DFT results

formula  space group  case  functional  result
MoAsI  P-6m2  at 1.5 GPa  rev-vdW-DF2  density of electronic states g(E) within roughly 0.2 eV on either side of the Fermi level 0.888 states/eV per atom
SnPbSTe  #59  +1.2% strain applied along the [001] axis  PBE  maximum first-shell bond length around sulfur 3.126 Å; average strain perpendicular to the loading direction -0.330 %